Computed values

Task: estimate the r2SCAN result for MoZrSnSe6 [R3] (remark: doubtful: it includes the strain energy of another functional's geometry).
Answer: E_f -0.73 eV per atom

Task: estimate the SCAN+rVV10 result for LiInAs [P-3m1] (remark: doubtful: the cell isn't fully relaxed).
Answer: E_f -0.52 eV per atom

Task: estimate the r2SCAN result for SrRh2P2 [P3221].
Answer: E_f -1.11 eV per atom

Q: What does PBEsol give for Y2Mn2CoCuGe4 [C222]?
A: The E_f is -0.53 eV per atom.

In the lab, InSe (R3m) shows a formation enthalpy of -118 kJ/mol (rhombohedral, 298 K).
Q: What does RPA@r2SCAN give for rhombohedral InSe?
A: The E_f is -0.62 eV per atom.

Task: estimate the SCAN result for Ba2CdSeO6 [Fm-3m].
Answer: E_f -1.99 eV per atom

Q: What does vdW-DF2 give for Sr2IrPtIn4 [Amm2]?
A: The E_f is -0.57 eV per atom.

Task: estimate the PBEsol result for Pb5S3Se2 [R-3m].
Answer: E_f -0.55 eV per atom